According to r²SCAN, orthorhombic In3 Pt2 Sc2 Ti1 (space group Amm2, no. 38) has a real part of the relative permittivity at 633 nm of -3.1 and an Im(ε) at 633 nm of 26.

According to r²SCAN, monoclinic Hf2 Ti3 Zr2 (space group C2/m, no. 12) has an ε_2 at 0.5 eV excluding the intraband (Drude) term of 88, an ε_2 at 0.75 eV excluding the intraband (Drude) term of 55, an ε_2 at 1 eV excluding the intraband (Drude) term of 41, an ε_2 at 1.25 eV excluding the intraband (Drude) term of 40, an ε_2 at 1.5 eV excluding the intraband (Drude) term of 35 and an ε_2 at 2 eV excluding the intraband (Drude) term of 24.